Task: estimate the r²SCAN result for a (10-11)-oriented surface of BaCd2P2 (P-3m1, #164) (3.4-Å-thick slab).
Answer: ionization potential 4.01 eV

Task: estimate the GGA-PBE result for a (11-20)-oriented surface of CdMnS2 (R3m, #160) (4.1-Å-thick slab) (remark: not the ground state).
Answer: ionization potential 4.84 eV

Q: What does HSE give for the (110) surface of zinc-blende InSb (F-43m) (11.5 Å film)?
A: The ionization potential is 4.88 eV.
In the lab, it shows an ionisation energy of 4.84 eV (single crystal, (110) face, 1x1 surface).

Q: What does r²SCAN give for a sheet of In2TeSe (remark: doubtful)?
A: The ionization potential is 5.84 eV.